Computed values

At the DD-r²SCAN level, an interstitial hydrogen atom paired with substitutional yttrium on the hafnium site in hafnia (HfO2) [#29] (lowest formation energy configuration for each q) (remark: not checked against measurements) shows a lowest principal value of the force dipole tensor at defect charge q = -2, Fermi level at the top of the valence band (positive when it dilates the crystal) of 6.8 eV, an intermediate principal value of the force dipole tensor (elastic dipole, positive for dilation of the crystal) in the -2 charge state, EF at the valence band top of 12.4 eV and a most positive principal value of the elastic dipole tensor for charge state -2, Fermi level pinned at the VBM (positive for an expansive defect) of 24.9 eV.